Calculations on HfZrPtSe6 (P3m1) with PBE+D3(BJ) yield a density of states N(E) averaged over approximately EF ± 0.2 eV of 0.131 states/eV per atom.
With DFT-PBEsol, we obtain for MnFe2Ni3 (P4/mmm) (-1% biaxial strain in the (001) plane) a density of states N(E) averaged over approximately EF ± 0.2 eV of 1.019 states/eV per atom, a spin polarization near EF of 20.74 %, a maximum atom-resolved spin moment of 2.435 μB, an E_strained − E_unstrained of 2.495 meV atom⁻¹ and an average in-plane stress (tensile positive) of -3.440 GPa.
With DFT-PBEsol, we obtain for AlPt (R-3m, rhombohedral) (same cell size and shape as NiPt) a density of states N(E) averaged over approximately EF ± 0.2 eV of 0.330 states/eV per atom and an average band velocity magnitude at EF of 8.073 10⁵ m/s.
Calculations on Ge2SiC (Pmm2) (+2% uniaxial strain along [010], other dimensions held) with DFT-PBE yield a density of states N(E) averaged over approximately EF ± 0.2 eV of 0.223 states/eV per atom, an average band velocity magnitude at EF of 8.796 10⁵ m/s and an applied uniaxial stress (σ > 0 for tension) of 3.484 GPa.
With DFT-PBEsol, we obtain for EuSrVO4 (I4mm, tetragonal) (under uniaxial strain of +1% in the [100] direction) (remark: doubtful) a density of states N(E) averaged over approximately EF ± 0.2 eV of 0.787 states/eV per atom and a spin polarization near EF of 91.67 %.
Calculations on Heusler YbAu2In with TPSS yield a density of states N(E) averaged over approximately EF ± 0.2 eV of 0.369 states/eV per atom and an average band velocity magnitude at EF of 10.02 10⁵ m/s.
With RPBE, we obtain for Cr2CN (P-6m2, hexagonal) a density of states N(E) averaged over approximately EF ± 0.2 eV of 0.481 states/eV per atom.
With DFT-PBEsol, we obtain for KCuWN2 (P-4m2, tetragonal) a density of states N(E) averaged over approximately EF ± 0.2 eV of 0.591 states/eV per atom.
With DFT-PBEsol, we obtain for Ga2ScBN4 (P-6m2) a density of states N(E) averaged over approximately EF ± 0.2 eV of 0.199 states/eV per atom.
With vdW-DF2, we obtain for PtCoNi2Si4 (Pm, monoclinic) a density of states N(E) averaged over approximately EF ± 0.2 eV of 0.324 states/eV per atom.
Calculations on Sn5C3 (R3m, rhombohedral) (at 2 gigapascals) with DFT-r2SCAN yield a density of states N(E) averaged over approximately EF ± 0.2 eV of 0.318 states/eV per atom.
Calculations on bcc gold with TPSS yield a density of states N(E) averaged over approximately EF ± 0.2 eV of 0.284 states/eV per atom, an average band velocity magnitude at EF of 14.00 10⁵ m/s and a total energy with respect to the face-centered cubic phase of 24.66 meV atom⁻¹.
Calculations on Li2LaPb (Fm-3m, cubic) with DFT (LDA) yield a density of states N(E) averaged over approximately EF ± 0.2 eV of 0.425 states/eV per atom and an average band velocity magnitude at EF of 5.482 10⁵ m/s.
With DFT-PBE, we obtain for a 2D form of HfZrVSe6 a density of states N(E) averaged over approximately EF ± 0.2 eV of 0.572 states/eV per atom, a spin polarization near EF of 26.62 % and a maximum atom-resolved spin moment of 2.314 μB.
Calculations on a 2D form of ZrSeTe (same cell size and shape as TiSeTe) with DFT-PBEsol yield a density of states N(E) averaged over approximately EF ± 0.2 eV of 0.397 states/eV per atom.
With rev-vdW-DF2, we obtain for TaSnTe4 (P-6m2, hexagonal) (under +1.5% shear between [11-20] and [0001]) a density of states N(E) averaged over approximately EF ± 0.2 eV of 0.840 states/eV per atom, an E_strained − E_unstrained of 0.043 meV atom⁻¹ and a shear stress τ of 0.030 GPa.